transition-state theory on optB88-vdW//r2SCAN+rVV10 run on amorphous SiO2 with 4.1 OH per nm², reaction [C5H13O2Si]* + Ru(dmbd)(CO)3 → [C5H13O2Si]Ru(dmbd)(CO)2* + CO (Ru(dmbd)(CO)3 = tricarbonyl(2,3-dimethylbutadiene)ruthenium) at a full inhibitor layer of trimethoxy(propyl)silane (bound by Si(nPr)(OMe)3 + H* → SiC5H13O2* + CH4O; 2.8 per nm²), 1.45 nm² cell, gas at 10 Pa (remark: not checked against measurements; one patch of a glass that a learned potential made; the slab has a lower form; with estimated vibrations) finished: common logarithm of the net per-site reaction rate in s⁻¹ at 150 °C, competition from other reactions ignored = -18.2, common logarithm of the net per-site reaction rate in s⁻¹ at 250 °C, competition from other reactions ignored = -15.4, common logarithm of the net per-site reaction rate in s⁻¹ at 350 °C, competition from other reactions ignored = -13.5
transition-state theory on r2SCAN+rVV10 run on (0001) surface of β-Si₃N₄ with 6.0 OH and 6.0 NH groups per square nanometre, reaction MoO2Br2 → MoO2Br2(HO)* (in which the surface's Si-O bond parts, with what it took from the surface in brackets), at a gas pressure of 10 Pa, in a 1.50 nm² simulation cell (remark: this method missed its lab check on sticking probabilities; the product can fall back, so it assumes a further step that takes 1 s; the slab has a lower form; with estimated vibrations) finished: common logarithm of the net per-site reaction rate in s⁻¹ at 150 °C, competition from other reactions ignored = -9.5, common logarithm of the net per-site reaction rate in s⁻¹ at 250 °C, competition from other reactions ignored = -8.1, common logarithm of the net per-site reaction rate in s⁻¹ at 350 °C, competition from other reactions ignored = -8.7, common logarithm of the net per-site reaction rate in s⁻¹ at 450 °C, competition from other reactions ignored = -9.3
transition-state theory on optB88-vdW//r2SCAN+rVV10 run on amorphous Al₂O₃ with 7.2 OH sites per square nanometer on which Ru(PhEt)(Et-chd) has chemisorbed by Ru-O bond formation and H transfer from surface O-H to the Et-chd ligand, reaction Ru(PhEt)(Et-chd·H)* + H2 → RuH(PhEt)* + Et-chd·H2, at a gas pressure of 10 Pa, in a 1.11 nm² simulation cell (remark: not checked against measurements; a higher saddle may lie on the way; a lower path may exist; its electronic state is in doubt; one patch of a glass that a learned potential made; the slab has a lower form; with estimated vibrations) finished: common logarithm of the net per-site reaction rate in s⁻¹ at 150 °C, competition from other reactions ignored = -12.0, common logarithm of the net per-site reaction rate in s⁻¹ at 250 °C, competition from other reactions ignored = -9.0, common logarithm of the net per-site reaction rate in s⁻¹ at 350 °C, competition from other reactions ignored = -6.9, common logarithm of the net per-site reaction rate in s⁻¹ at 450 °C, competition from other reactions ignored = -5.4
transition-state theory on r2SCAN+rVV10 run on clean tungsten (110) surface, reaction MoCl5 → MoCl4* + Cl* at a full inhibitor layer of aniline (bound by aniline → C6H6N* + ½ H2; 2.0 per nm²), less one molecule per cell,, at a gas pressure of 10 Pa, in a 1.48 nm² simulation cell (remark: not checked against measurements; the product can fall back, so it assumes a further step that takes 1 s; with estimated vibrations) finished: common logarithm of the net per-site reaction rate in s⁻¹ at 250 °C, competition from other reactions ignored = 1.7, common logarithm of the net per-site reaction rate in s⁻¹ at 400 °C, competition from other reactions ignored = 1.5, common logarithm of the net per-site reaction rate in s⁻¹ at 550 °C, competition from other reactions ignored = 1.4
transition-state theory on r2SCAN+rVV10 run on a-HfO₂ (6.7 OH/nm²), reaction O-H* + MoCl5 → O-MoCl4* + HCl at a full inhibitor layer of aniline (bound by aniline + OH* → C6H6N* + H2O; 4.2 per nm²), less one molecule per cell,, at a gas pressure of 10 Pa, in a 1.19 nm² simulation cell (remark: not checked against measurements; one patch of a glass that a learned potential made; other bonds change too; with estimated vibrations) finished: common logarithm of the net per-site reaction rate in s⁻¹ at 250 °C, competition from other reactions ignored = 4.1, common logarithm of the net per-site reaction rate in s⁻¹ at 400 °C, competition from other reactions ignored = 4.1, common logarithm of the net per-site reaction rate in s⁻¹ at 550 °C, competition from other reactions ignored = 3.8
transition-state theory on r2SCAN+rVV10 run on clean molybdenum (110) surface, reaction SiPh(OMe)3 → C9H13O3Si* + H* (by C-H scission; SiPh(OMe)3 = trimethoxy(phenyl)silane), at a gas pressure of 10 Pa, in a 1.12 nm² simulation cell (remark: this method missed its lab check on sticking probabilities; crowded by its periodic images; with estimated vibrations) finished: common logarithm of the net per-site reaction rate in s⁻¹ at 150 °C, competition from other reactions ignored = 3.0, common logarithm of the net per-site reaction rate in s⁻¹ at 250 °C, competition from other reactions ignored = 4.1, common logarithm of the net per-site reaction rate in s⁻¹ at 350 °C, competition from other reactions ignored = 4.2, common logarithm of the net per-site reaction rate in s⁻¹ at 450 °C, competition from other reactions ignored = 4.1
transition-state theory on r2SCAN+rVV10 run on clean copper (111) surface, reaction [C5HF6O2]* + HfCp(NMe2)3 → NMe2* + [C5HF6O2]Hf(C5H5)(NMe2)2* (HfCp(NMe2)3 = (cyclopentadienyl)tris(dimethylamido)hafnium) at a full inhibitor layer of hexafluoroacetylacetone (enol) (bound by Hhfac → C5HO2F6* + ½ H2; 2.7 per nm²), less one molecule per cell,, at a gas pressure of 10 Pa, in a 1.48 nm² simulation cell (remark: not checked against measurements; the product can fall back, so it assumes a further step that takes 1 s; with estimated vibrations) finished: common logarithm of the net per-site reaction rate in s⁻¹ at 150 °C, competition from other reactions ignored = -6.8, common logarithm of the net per-site reaction rate in s⁻¹ at 250 °C, competition from other reactions ignored = -8.5, common logarithm of the net per-site reaction rate in s⁻¹ at 350 °C, competition from other reactions ignored = -9.6
transition-state theory on r2SCAN+rVV10 run on hydroxylated monoclinic ZrO2(-111), with 4.5 bridging OH per nm², reaction [C4H10O3P]H* + Hf(NMe2)4 → [C4H10O3P]Hf(NMe2)3* + HNMe2 (Hf(NMe2)4 = tetrakis(dimethylamido)hafnium) at a full inhibitor layer of butylphosphonic acid (bound by BuPO3H2 + OH* → PC4H10O3* + H2O; 4.5 per nm²), less one molecule per cell,, 1.33 nm² cell, gas at 10 Pa (remark: not checked against measurements; a chelated product may be lower; from a constrained structure, not a true saddle; the reference layer relaxed to a lower form; the top may be a constrained point on the way into the layer; with estimated vibrations) finished: common logarithm of the net per-site reaction rate in s⁻¹ at 150 °C, competition from other reactions ignored = 0.7, common logarithm of the net per-site reaction rate in s⁻¹ at 250 °C, competition from other reactions ignored = -1.0, common logarithm of the net per-site reaction rate in s⁻¹ at 350 °C, competition from other reactions ignored = -2.1